First-principles data

At the r2SCAN level, the vacancy-H pair (Va$_{\mathrm{Se}}$–H$_{\mathrm{i}}$) in 2H-tungsten diselenide (P6$_3$/mmc) (2H polytype, at the measured lattice, charge 0, Cs symmetry, local vibrational mode: the 2nd highest of 3, an asymmetric W-H-W stretch) shows an isotope shift of the harmonic wavenumber (D in place of the defect's H) of -339.7 cm-1 and a harmonic H/D wavenumber ratio (D in place of the defect's H) of 1.410.
At the r2SCAN level, B on Ge's site next to Sb on Ge's site in diamond-cubic Ge (Fd-3m) (at the measured lattice, charge 0, C3v symmetry, local vibrational mode: the highest of 2, 2-fold degenerate) shows an isotope shift of the harmonic wavenumber (¹⁰B in place of ¹¹B at the defect's B) of 24.9 cm-1.
At the r2SCAN level, the Al-N pair (Al$_{\mathrm{In}}$–N$_{\mathrm{O}}$) in bixbyite indium oxide (charge +2, C1 symmetry, local vibrational mode: the 2nd highest of 3 found about its light atoms, shared by the defect's Al and N) (remark: its lab check passed, but had no case like this) shows an isotope shift of the harmonic wavenumber (¹⁵N in place of ¹⁴N at the defect's N) of -11.8 cm-1.
At the r2SCAN level, Si on Ga's site next to a vacancy of Ga in zinc-blende GaP (F-43m) (charge -2, Cs symmetry, local vibrational mode: the 4th highest of 4, mostly of atoms other than the defect's Si, in a phonon gap) (remark: its lab check passed, but had no case like this) shows an isotope shift of the harmonic wavenumber (³⁰Si in place of ²⁸Si at the defect's Si) of -0.3 cm-1.